Task: estimate the MACE-MPA-0 (machine-learned potential) result for Mg2Hg2STe3 (R3m).
Answer: K_0 37 GPa